[r2SCAN] rhombohedral TaMo (R-3m), neutral V_{Mo} center (next to 6 Mo and 2 Ta), 32-atom cell: mean radial shift ⟨Δr⟩ of the defect's first neighbours (negative if inward) = -0.037 Å, largest displacement magnitude among host-lattice atoms = 0.090 Å
[PBE] monoclinic ordered SnGe0.5Si0.5CN4 (Pm) (remark: doubtful): electron band mass = 0.43 m_0
[PBEsol] orthorhombic copper germanium selenide (100), 4.0 Å film: E_vac − E_CBM = 4.24 eV
[LDA] rocksalt zirconium nitride (Fm-3m), neutral V_{Zr} center, 54-atom cell: density of states N(E) averaged over approximately EF ± 0.4 eV = 0.280 states/eV per atom